MACE-MPA-0 (machine-learned potential) gives SnPb₂GeSe₄ (space group P4/mmm, tetragonal) an E_f of -0.41 eV per atom. PET-OMAD-S (machine-learned potential) gives GaAl₂P₂As (space group Imm2, orthorhombic) a cell volume per atom of 21.1 Å³ per atom. DFT-LDA predicts that the (010) TiSi surface (space group Cmmm, orthorhombic) (thickness t = 10.3 Å) has a N(E) within ~0.2 eV of E_F of 0.770 states/eV per atom. GGA-PBEsol gives the (100) surface of Mn2InB2 (space group Cmmm) (8.6 Å film) (remark: doubtful) a mean nearest-neighbour distance of 2.041 Å, a height difference between the highest and lowest nuclei in the film of 7.801 Å and a shortest nearest-neighbor distance of 1.727 Å. GGA-PBEsol predicts that the (100) Ru₃Ir surface (space group Imm2, orthorhombic) (thickness t = 6.7 Å) has an electron work function of 4.64 eV. DFT-LDA predicts that the (100) surface of ZrPtSi2 (space group Pmn21) (8.1 Å film) (remark: doubtful: it includes the strain energy of another functional's geometry) has a surface energy γ of 1.47 J m-2. When bulk Si3N4 (c (cubic), Fd-3m) is measured, the band gap is 4.8 eV. HSE06@PBE predicts that the (0001) beta-Si₃N₄ surface (space group P6₃/m, hexagonal) (thickness t = 5.8 Å) has a calculated minimum direct band gap of 3.724 eV. HSE06@PBE gives LiBiCl4 (space group C2/m) a calculated minimum direct band gap of 4.031 eV.